crystal & symmetry & case & method & remark & result \\
\hline
TiSn$_2$ZrO$_8$ & I$\bar{4}$ & - & DFT (PBE) & - & directionally averaged hole effective mass (harmonic mean) 2.921 m₀ \\
TiWRe$_2$Te$_8$ & Pm & at a pressure of 0.5 GPa & DFT-LDA & - & density of states N(E) averaged over approximately E$_F$ ± 0.4 eV 0.455 states/eV per atom \\
InAlP2 & P-4m2 & - & GFN1-xTB (tight binding) & - & V/N 23.8 Å^3/atom \\
NiCo$_5$HfGe$_6$ & Cmm2 & at a pressure of 5 GPa & DFT (r2SCAN) & - & density of states N(E) averaged over approximately E$_F$ ± 0.4 eV 0.559 states/eV per atom; spin polarization near the Fermi level 3.49 %; maximum site-projected spin moment 0.537 μ_B \\
carbon & Fd$\bar{3}$m & under biaxial strain of -1% in the (001) plane & DFT (PBEsol) & - & softest optical mode frequency at q = 0 (negative if unstable) 1324 cm-1 \\
Sn$_2$Si$_3$Ge$_5$ & Imm2 & - & PET-OMAD-S (machine-learned potential) & - & V/N 23.8 Å^3/atom \\
CsBa2Br5 & I4/mcm & - & DFT-LDA & doubtful: it includes the strain energy of another functional's geometry & formation energy from the elements -2.36 eV/atom \\
Al$_2$In$_5$N$_5$Sb$_2$ & R3m & - & PET-OMat-S (machine-learned potential) & - & formation energy from the elements -0.06 eV/atom \\
NbTaNa$_2$O$_6$ & C2 & - & r2SCAN+rVV10 & - & calculated bandgap 4.30 eV \\
Ni$_2$CoMgC & P4/mmm & +3% [100]/[001] shear strain & DFT-LDA & - & N(E$_F$) 0.700 states/eV per atom; strain-induced change in total energy 2.425 meV atom⁻¹; shear stress 2.407 GPa \\
BiSbSe$_3$ & R3m & -1% axial strain in the [11$\bar{2}$0] direction & MACE-MPA-0+D3(BJ) (machine-learned potential) & - & strain-induced change in total energy 0.367 meV atom⁻¹; σ (uniaxial, tension positive) -0.438 GPa \\
BiSrO$_2$I & Cmcm & under biaxial strain of +1% in the (010) plane & r2SCAN+D4 & - & strain-induced change in total energy 1.677 meV atom⁻¹; mean biaxial stress (tension positive) 1.160 GPa \\
Al$_2$YLuO$_6$ & R32 & at a pressure of 6 GPa & DFT (r2SCAN) & - & electron effective mass 1.08 m₀ \\
BiTaCl8 & P2 & - & PBE+D3(BJ) & without LO-TO splitting & highest phonon wavenumber at q = 0 (without LO–TO splitting) 394 cm-1 \\
AlTaO4 & C2/c & +2.25% biaxial strain in the (001) plane & DFT (PBEsol) & - & distance from aluminum to the furthest atom in its first coordination sphere 1.815 Å; strain perpendicular to the (001) plane -2.555 % \\
Bi2OTe2 & - & sheet & DFT (PBE) & - & mean NN distance 2.749 Å; z$_{max}$ − z$_{min}$ of the atomic positions 13.53 Å; lattice constant a 4.199 Å; average first-shell bond length around the Te site 3.077 Å \\
CsBrF & I4/mmm & under biaxial strain of +1.5% in the (001) plane & DFT (PBEsol) & doubtful & directionally averaged hole effective mass (harmonic mean) 2.950 m₀ \\
WMoSe$_4$ & P$\bar{3}$m1 & -1.2% axial strain in the [11$\bar{2}$0] direction & GFN1-xTB (tight binding) & doubtful & electron effective mass 1.07 m₀ \\
GaInSc$_2$O$_6$ & P$\bar{3}$m1 & under biaxial strain of +1.6% in the (0001) plane & DFT (PBEsol) & - & electron effective mass 0.28 m₀ \\
Hg$_4$Ni & Im$\bar{3}$m & - & DFT (PBEsol) & without LO-TO splitting & highest phonon wavenumber at q = 0 (without LO–TO splitting) 222 cm-1 \\
Co8GeSi7 & R3 & +5.4% shear strain between [0001] and [1-100] & MACE-MPA-0 (machine-learned potential) & - & strain-induced change in total energy 12.01 meV atom⁻¹; shear stress 6.429 GPa \\
LiHFePO$_5$ & P$\bar{1}$ & AFM, alternating (001) planes & r2SCAN0 & - & calculated bandgap 5.08 eV \\
C$_2$GeSi$_5$ & Cm & - & GFN1-xTB (tight binding) & - & softest optical mode frequency at q = 0 (negative if unstable) 146.6 cm-1 \\
GaInNAs & P3m1 & +2.4% axial strain in the [11$\bar{2}$0] direction & DFT (PBEsol) & - & V/N 19.1 Å^3/atom \\
PtRu$_3$ & Pmm2 & - & DFT (r2SCAN) & - & density of states N(E) averaged over approximately E$_F$ ± 0.2 eV 1.038 states/eV per atom; ⟨v$_F$⟩ 4.040 10⁵ m/s \\
magnesium hafnate & P4mm & lattice parameters set to MgTiO$_3$ values & optB88-vdW & - & calculated smallest direct gap 2.760 eV \\
Ge$_3$Si & P$\bar{4}$m2 & under biaxial strain of -2% in the (100) plane & Tersoff (force field) & - & V/N 21.3 Å^3/atom \\
rutile SnO2 & P42/mnm & +0.8% biaxial strain in the (001) plane & DFT (r2SCAN) & - & strain perpendicular to the (001) plane -0.537 % \\
NbTaC$_2$ & R$\bar{3}$m & +1.5% axial strain in the [0001] direction & MACE-MPA-0 (machine-learned potential) & - & V/N 11.4 Å^3/atom \\
PbSi$_4$C$_5$ & R3m & - & DFT (PBE) & doubtful & static relative permittivity 12.4 \\
Mo$_4$CP$_2$ & P$\bar{6}$2m & lattice parameters set to V$_4$CP$_2$ values & DFT (PBEsol) & - & density of states N(E) averaged over approximately E$_F$ ± 0.4 eV 0.554 states/eV per atom \\
Ga4As3Sb & R3m & - & DFT (PBEsol) & - & V/N 24.1 Å^3/atom \\